Compound & Case & Method & Remark & Energy of the W_Ru–V_Ru pair relative to the most stable W state there [eV] & Energy of the W interstitial/interstitialcy relative to the lowest-energy W configuration there [eV] \\
\hline
W diffusion along the coincidence interface of Ru(0001) with Ti(0001) & CSL-type match of 16:13 surface cells, in-plane rotation 13.9°, Ti strain 2.2% and 2.2% & DFT (PBEsol) & the same calculation in r2SCAN missed its lab check; an idealized interface; metastable, as the host can rebuild around the defect & 2.28 & 0.15 \\